DFT results

| Compound | Space group | Case | Theory | Remark | Result |
|---|---|---|---|---|---|
| quartz (SiO2) | P3221, No. 154 | defect pair of a Ge-for-Si substitution and a Cu interstitial defect, most favourable atomic arrangement for each defect charge | HSEsol | the supercell may bias an open shell's anisotropy; not checked against measurements | dΔE_f/dε for (001) in-plane biaxial strain (positive in tension), q = +2, ε_F = 0 at the VBM -24 meV/%; strain sensitivity of the defect formation energy under [100] uniaxial tensile stress, signed minimum over orientations (q = +2, Fermi level at VBM) -41 meV/%; max. dE_f/dε over orientations (uniaxial stress ∥ [100], tensile ε > 0, q = +2, E_F = E_VBM) 17 meV/% |
| reaction Ir(C2H4)2Cp(g) + 11/4 O3(g) → Ir(s) + 3/4 CpH(g) + 2 C2H4(g) + 5/4 CO2(g) + 11/4 O2(g) + 1/4 H2O(g) | - | - | rev-vdW-DF2 | this method missed its lab check, putting depositions too far uphill | reaction energy (electronic) -9.38 eV; reaction free energy at 200 °C with each gas at 1 bar -11.81 eV; reaction free energy at 300 °C with each gas at 1 bar -12.30 eV; reaction free energy at 400 °C with each gas at 1 bar -12.78 eV |